First-principles data

DFT-PBEsol gives ordered Sn0.25Ge0.125Si0.625 [No. 44] an atomic volume of 23.7 Å³/atom. DFT-PBEsol gives Fe7Mn3PdNi3 [P4mm] (remark: doubtful) a net magnetic moment μ of 0.84 μ_B/atom. PBEsol+DMFT gives Nb3VAs4Te4 [No. 5] (at 2 GPa) a largest long-lived d-shell local moment in the paramagnetic state of 1.757 μ_B and a maximum equal-time d-shell moment of 2.424 μ_B. PET-MAD-S 1.6 (machine-learned potential) predicts that Au2CdSiS3Te [No. 8] (remark: without LO-TO splitting) has a maximum zone-center phonon frequency (no LO-TO splitting) of 486 1/cm. vdW-DF2 predicts that LaFCl2 [No. 160] has an atomic volume of 25.3 Å³/atom. DFT-HSE06 gives La2MnZnAs2S2 [No. 115] (remark: doubtful: it includes the strain energy of another functional's geometry) a heat of formation of -1.31 eV atom⁻¹. DFT-HSE06 gives CdSn5Te6 [No. 12] a calculated VBM–CBM gap of 0.00 eV. DFT-HSE06 predicts that LaYO3 [Imma] has a calculated VBM–CBM gap of 5.24 eV.